Computed values

1. Sb on Si's site near the interface of SiO2 on Si0.75Ge0.25(001) strained to Si, within a-SiO₂, 1.7 Å beyond interface 1, first shell of 4 O: hybrid DFT (HSE06) (remark: one site in one model; includes a wider rearrangement of the stack; this method missed its lab check) defect transition level above the valence band of Si₀.₇₅Ge₀.₂₅ for charge +1 → 0, without lattice relaxation after the transition 0.69 eV, Franck-Condon shift in the final state of the +1 → 0 charge transition 0.63 eV, mass-weighted displacement ΔQ between charge states +1 and 0 5.2 amu^½ Å
2. V_Si near the interface of coherently strained Si on Si₀.₇₅Ge₀.₂₅(001), 2.0 Å into Si from interface 1, 4-fold Si-coordinated site: hybrid DFT (HSE06) (remark: one site in one model; a nearby site is lower; a lower state of another sort isn't counted; this method missed its lab check; includes rebonding) defect transition level above the valence band of Si₀.₇₅Ge₀.₂₅ for charge -1 → -2, without lattice relaxation after the transition 1.04 eV, Franck-Condon shift in the final state of the -1 → -2 charge transition 0.28 eV, defect transition level above the valence band of Si₀.₇₅Ge₀.₂₅ for charge -2 → -1, without lattice relaxation after the transition 0.51 eV, Franck-Condon shift in the final state of the -2 → -1 charge transition 0.26 eV, mass-weighted displacement ΔQ between charge states -1 and -2 7.0 amu^½ Å
3. interstitial H near the interface of HfO2/SiO2 on Si0.75Ge0.25(001) strained to Si, 1.3 Å into the amorphous SiO2 from interface 1, the upper (001) face of Si0.75Ge0.25 against SiO2, bonded to 1 Si at charge +1, bonded to 1 Si at charge -1: hybrid DFT (HSE06) (remark: one site in one model; a metastable level; its rebonding leaves an atom further out short of a bond; not converged with the cell's size; this method missed its lab check) defect transition level above the valence band of Si₀.₇₅Ge₀.₂₅ for charge 0 → +1, without lattice relaxation after the transition 0.09 eV, Franck-Condon shift in the final state of the 0 → +1 charge transition 0.05 eV, mass-weighted displacement ΔQ between charge states +1 and 0 2.0 amu^½ Å